Computed values

compound, symmetry, case, expt., method, remark, bulk modulus [GPa]
CaInAsSe, R3m, -, -, SevenNet-0 (machine-learned potential), -, 35
CoAu7, "I4/mmm, #139", -, -, SevenNet-0 (machine-learned potential), doubtful, 127
BaAuO2, "Cmmm, #65", -, -, DFT (r2SCAN), -, 86
ordered Hf0.5Ti0.5NiGe2, "P4mm, #99", -, -, DFT (r2SCAN), -, 133
matlockite-type BiOI, -, -, -, r2SCAN+D3(BJ), -, 35
Y2Zn2Cd, "P4/mbm, #127", on the lattice of Y2Zn2In, -, DFT (PBEsol), -, 67
Ta3SiC, Cmcm, -, -, DFT (PBEsol), -, 255
Cu2PtNiAl4, "Imma, #74", -, -, MACE-MPA-0 (machine-learned potential), -, 148
CaGa2Te4, "Cccm, #66", -, -, PET-OMat-S (machine-learned potential), -, 23
L12 Pt3Ge, "Pm-3m, #221", -, -, DFT (PBEsol), -, 240
CsRbMgFeH6, "P3m1, #156", -, -, DFT (r2SCAN), -, 23
LaCuSe3, "R-3c, #167", -, -, MACE-MPA-0 (machine-learned potential), -, 75
BaV2SnO6, "P4/mmm, #123", -, -, SevenNet-0 (machine-learned potential), -, 153
GeSeO, "P31, #144", -, -, DFT (r2SCAN), -, 36
ZrIr, P4/mmm, -, -, PET-OMat-S (machine-learned potential), -, 182
Ga2Si2O7, "C2/m, #12", -, -, DFT (r2SCAN), -, 191
HfSnPt2S8, "C2/c, #15", -, -, PET-OMAD-S+D3(BJ) (machine-learned potential), -, 48
BaPd3Ni2, "P6/mmm, #191", -, -, DFT (r2SCAN), -, 116
ordered Cd0.875Zn0.125Se0.125Te0.875, "R3m, #160", -, -, MACE-MPA-0 (machine-learned potential), -, 35
InS, "P-3m1, #164", -, -, r2SCAN+D3(BJ), -, 30
Ta, Im-3m, -, bulk modulus = 190 GPa (298 K), CHGNet 0.3.0 (machine-learned potential), -, 195
Co5Al3, "P3m1, #156", -, -, DFT (r2SCAN), doubtful, 154
Pt2Zn, "P63/mmc, #194", -, -, PET-OMat-S (machine-learned potential), -, 189
Sn, "P63/mmc, #194", -, Sn (I41/amd): bulk modulus = 52.9 GPa, PET-OMat-S (machine-learned potential), -, 35